Calculated properties

Task: estimate the HSE06 result for Si in an interstitial position in MgZnSe2 (P-4m2, no. 115) (alloy with an ordered atomic arrangement) (remark: the guest may have taken a host atom's site).
Answer: distance from the Si atom to its nearest neighbour, Se (charge +4) 2.28 Å